{"compound": "amorphous InGaZnO4 of low density (4.75 g/cm³)", "system": "10 O atoms (those within 4 Å of the defect) at an O vacancy holding one H (charge +1; as H on metal; the missing O was bonded to 2 In and 1 Zn; nearest metals In at 1.7 Å, In at 2.4 Å, Ga at 3.1 Å, Zn at 3.3 Å and In at 3.6 Å)", "method": "DFT (r2SCAN)", "remark": "not checked against measurements; a learned potential made the glass; without the cell's charged background, about 0.2 eV higher per unit of positive charge", "average defect-induced change in the initial-state O 1s binding energy of the same atoms [eV]": 0.03}
{"compound": "α-cristobalite SiO2(101) with 4.9 single silanols per nm²", "system": "reaction O-TaCl4* + GeH4 → O-TaHCl3* + GeH3Cl (ligand swap with a co-reactant; following O-H* + TaCl5 → O-TaCl4* + HCl; the grafted Ta is bonded to one O and one OH of the surface), 1.63 nm² cell", "method": "r2SCAN+rVV10", "remark": "not checked against measurements", "E_ads before reaction (negative = bound) [eV]": -0.27, "reaction energy from separated reactants to separated products [eV]": 0.96, "reaction energy for the lowest-energy site found, between separated reactants and separated products [eV]": 0.77, "energy of reaction from isolated reactants to adsorbed products, before any product desorbs [eV]": 0.50, "desorption energy of the gaseous product [eV]": 0.47}
{"compound": "SiCl3I* → SiCl2I* + Cl* on the Si-terminated NiSi2(111) surface", "method": "harmonic transition-state theory on optB88-vdW//rev-vdW-DF2", "remark": "the same calculation in rev-vdW-DF2 missed its lab check on barriers", "log10 k_fwd (s⁻¹) at 200 °C": 4.1, "log10 k_fwd (s⁻¹) at 300 °C": 5.8, "log10 k_fwd (s⁻¹) at 400 °C": 7.0, "log10 of the reverse rate constant in s⁻¹ at 300 °C, per site at unit coverages": -4.3, "common logarithm of the reaction probability per molecule striking the surface from the gas at 300 °C": -5.9}
{"compound": "pristine ruthenium (0001) substrate", "system": "C atom (in C6H18HfN3; bonded to 3 H and N; C-N 1.44 Å) of the adsorbed product of the step Hf(NMe2)4 → Hf(NMe2)3* + NMe2*, at a coverage of 0.99/nm²", "method": "r2SCAN on r2SCAN+rVV10 geometries", "remark": "the product may have lower forms; the hole is probably overscreened in this small cell; a charge-transfer final state, so the main line may lie higher", "C Bader charge (core-hole state, incl. hole charge) [e]": -0.76, "number of electrons gained by the adsorbate on core-hole formation from Bader analysis, which overestimates the charge transfer": 0.65}
{"compound": "hydroxylated monoclinic HfO2(-111), with 2.3 terminal OH and 2.3 bridging OH per nm²", "system": "surface O atom (bonded to 3 Hf, and to Si of the adsorbate; 1.3 Å below the adsorbate-free surface's top heavy atom) beside the adsorbed product of the step O-H* + SiPh(OMe)3 → O-SiPh(OMe)2* + MeOH, coverage 0.76 per nm²", "method": "r2SCAN on r2SCAN+rVV10 geometries", "remark": "the product may have lower forms", "Bader effective charge of oxygen in the ground state [e]": -1.46, "O Bader charge (core-hole state, incl. hole charge) [e]": -0.88}
{"compound": "amorphous TiO2 with 4.1 OH/nm²", "system": "tricarbonyl(trimethylenemethane)ruthenium adsorbed on a full inhibitor layer of pyridine (bound by pyridine + H* → C5H6N*; 1.4 per nm²), 1.46 nm² supercell", "method": "r2SCAN+rVV10", "remark": "not checked against measurements; one patch of a glass that a learned potential made; the reference layer relaxed to a lower form", "non-dissociative adsorption energy (negative if bound) [eV]": -0.75}
{"compound": "hydroxylated α-Al2O3(0001) slab carrying 15.3 bridging OH groups per square nanometer of surface", "system": "Al atom (in CH4AlO; bonded to O and C, and to 2 O of the surface) of the adsorbed product of the step O-AlMe2* + H2O → O-AlMe(OH)* + CH4 (earlier: AlMe3 monomer binds at O-H and loses Me as CH4), at a coverage of 0.73/nm²", "method": "r2SCAN ΔSCF on r2SCAN+rVV10 geometries", "remark": "not checked against measurements; the product may have lower forms", "Al 2p3/2 binding energy shift relative to Al bonded to 3 C in gas-phase trimethylaluminum [eV]": -2.01, "initial-state part of the Al 2p3/2 shift (relative to Al bonded to 3 C in gaseous AlMe3) [eV]": -1.16, "final-state (screening) part of the Al 2p3/2 shift (relative to Al bonded to 3 C in gaseous AlMe3) [eV]": -0.85}